Computed values

Q: What does PET-MAD-S 1.6+D3(BJ) (machine-learned potential) give for AlGa3P2As2 in Fmm2?
A: The energy of mixing from Al2PAs and Ga2PAs in the P-4m2 structure is 1.209 meV/atom.